First-principles data

* Sr₂CdFeO₄ in I4/mmm: DFT (PBEsol) calculated bandgap 0.00 eV
* AlB₃P₄ in Imm2: DFT (LDA) calculated bandgap 0.49 eV
* AlBNAs in P-6m2, pressurized to 1.5 GPa: hybrid DFT (HSE06) calculated bandgap 0.00 eV
* Si2N2O in Cmc21, -1.2% biaxial strain in the (001) plane: HSE06@PBE calculated bandgap 6.70 eV
* MoVC₂ in P-3m1: DFT (LDA) calculated bandgap 0.00 eV
* InSe, 2D slab: hybrid DFT (HSE06) calculated bandgap 2.24 eV
* ZrMoCN in P-3m1, -1.5% biaxial strain in the (0001) plane: DFT (PBEsol) calculated bandgap 0.00 eV
* Zr₂Sn₂S₇Se in P3m1, pressurized to 0.5 GPa: HSE06@PBE calculated bandgap 1.26 eV